C-doped Σ11(332)[1-10] symmetric tilt grain boundary in bcc Mo, at interstitial sites, 4.3 atoms nm⁻² of solute | DFT-r2SCAN | nearest-neighbor C-Mo distance (shortest) 2.09 angstrom | net atomic charge of the C solute from Bader analysis -1.53 e | grain boundary expansion relative to the clean boundary, measured along the boundary normal 0.17 angstrom